| Crystal | Symmetry | Case | Theory | Distance from the H atom to its nearest neighbour, Al (charge +2) [Å] | Displacement of the H atom from the lattice site (charge +2) [Å] | Distance from the H atom to its nearest neighbour, Al (charge 0) [Å] | Displacement of the H atom from the lattice site (charge 0) [Å] | Distance from the H atom to its nearest neighbour, Al (charge -1) [Å] | Displacement of the H atom from the lattice site (charge -1) [Å] |
|---|---|---|---|---|---|---|---|---|---|
| Al3 As4 In1 | No. 215 | H atom occupying an As lattice site, atomically ordered alloy | r²SCAN | 1.75 | 0.99 | 1.87 | 1.34 | 1.56 | 1.17 |